## wurtzite gallium nitride (P6_3mc, no. 186), Ga-on-N antisite (GaN), μ_tot(q = +3) = 1 μB, μ_tot(q = +2) = 2 μB, q = +2 in a metastable atomic configuration
HISS results
remark: one charge is never the lowest (negative U); such values missed their lab check
vertical emission energy for radiative capture of an electron by the defect in charge state +3: 1.10 eV
optical ionization energy (vertical) for electron detrapping from charge +2: 3.67 eV
classical (Franck-Condon) emission energy for radiative hole capture at charge +2: 0.39 eV
vertical absorption energy for exciting a valence band electron to the defect at charge +3: 2.96 eV

## *CH3C(CH)OH → *CH2C(CH)OH + *H over Rh(111)
harmonic transition-state theory on optB88-vdW//rev-vdW-DF2 results
remark: the same calculation in rev-vdW-DF2 missed its lab check on barriers
base-10 logarithm of the forward reaction rate constant in s⁻¹ at 200 °C: 7.5
base-10 logarithm of the forward reaction rate constant in s⁻¹ at 300 °C: 8.4
base-10 logarithm of the forward reaction rate constant in s⁻¹ at 400 °C: 9.1
log10 kb (s⁻¹ per site, unit coverages) at 300 °C: 6.6

## amorphous oxide with a metal composition of In:Ga:Zn = 2:1:2, Zn atom (bonded to 5 O; to 4 O without the defect; 3.61 Å from the defect) at an O vacancy holding one H (charge -1; as H on metal; the missing O was bonded to 3 In and 1 Ga; nearest metals Ga at 1.6 Å, In at 2.2 Å, In at 2.4 Å, In at 2.5 Å and Ga at 3.4 Å)
DFT (r2SCAN) results
remark: such values missed their lab check; a learned potential made the glass; the structure isn't a minimum in HSE06; it may ionize in a larger cell; metals trap two of the electrons, and in HSE06 such forms are almost never as stable as charge +1
⁶⁷Zn C_Q: 20.3 MHz
quadrupole asymmetry parameter η: 0.44

## cyclo-CH2CHCHCHCHCH adsorption structure on Mo(321)
rev-vdW-DF2 results
remark: this method missed its lab check
ΔE_form (ref. CH4(g) and H2(g)): 3.84 eV

## gas-phase EI fragmentation pathway RuOF + e⁻ → RuO + F⁺ + 2e⁻
ωB97M-V//ωB97X-D3(BJ) results
remark: not checked against measurements; a ground state's spin is unsure
0 K thermochemical threshold energy: 22.23 eV

## Ga-substitutional Sb in freestanding ML GaS
r²SCAN+rVV10 results
remark: not checked against measurements
neutral-defect formation energy with μ_Sb and μ_Ga from solid Sb and solid Ga: 2.96 eV

## methylated a-SiO2 slab modeling SiOCH, bearing 2.8 Si-CH3 groups and 1.4 OH groups per nm², reaction Hthd → thd* + H* (by O-H scission, opening one of the surface's Si-O bonds; Hthd = 2,2,6,6-tetramethyl-3,5-heptanedione (enol)), in-plane cell area 1.45 nm², pressure of the gas 10 Pa
transition-state theory on HSE06-D3(BJ)//r²SCAN+rVV10 results
remark: r2SCAN+rVV10 missed its lab check on sticking probabilities; one patch of a glass that a learned potential made; the product can fall back, so it assumes a further step that takes 1 s; the slab may have a lower form; with estimated vibrations
log₁₀ of the net reaction rate per surface site (s⁻¹) at 150 °C, side reactions ignored: -15.9
log₁₀ of the net reaction rate per surface site (s⁻¹) at 250 °C, side reactions ignored: -15.9
log₁₀ of the net reaction rate per surface site (s⁻¹) at 350 °C, side reactions ignored: -16.0
log₁₀ of the net reaction rate per surface site (s⁻¹) at 450 °C, side reactions ignored: -16.0

## reaction [MgF(OH)(H2O)4] (distorted octahedral, S = 0) → [MgF(OH)(H2O)3] (trigonal bipyramidal, S = 0) in water, balanced with H2O(l)
r²SCAN-D4/SMD//B3LYP-D4 with no outer waters results
remark: not checked against measurements
standard-state Gibbs free energy change (25 °C): -2.6 kJ/mol